DFT results

Cu<sub>2</sub>AgNi (P2/m) by vdW-DF3-opt1 => computed band gap 0.00 eV
C<sub>12</sub>H<sub>12</sub>P<sub>2</sub>S<sub>2</sub> (P-1), at 3 GPa by HSE12s => computed band gap 2.28 eV
AlGa<sub>2</sub>NAs<sub>2</sub> (P3m1) by HSEsol => computed band gap 0.00 eV
Sr<sub>4</sub>TeSe<sub>3</sub> (I4/mmm) by AM05 => computed band gap 2.01 eV
Zn3SnSe4 (I-42m) by DFT-HSE06 => computed band gap 1.22 eV
ZnHg<sub>2</sub>MgTe<sub>4</sub> (R3m) by DFT (LDA) (remark: doubtful: the gap is so narrow that the bands may be crossed or inverted) => computed band gap 0.10 eV
Al2NP (R3m), at 2 GPa by DFT-PBEsol => computed band gap 0.00 eV
Fe2As2TeSe (P-1) by revM11 => computed band gap 6.10 eV
AlGa<sub>5</sub>P<sub>2</sub>As<sub>4</sub> (Pmm2), +3.6% shear strain between [010] and [001] by DFT-r2SCAN => computed band gap 1.31 eV
Sn<sub>4</sub>CoOs (I422) by DFT-HSE06 => computed band gap 0.00 eV
SnCuSb (P3m1) by DFT (LDA) => computed band gap 0.00 eV
GeIBr<sub>2</sub> (C2/m), at 3 GPa by DD-r2SCANH => computed band gap 3.60 eV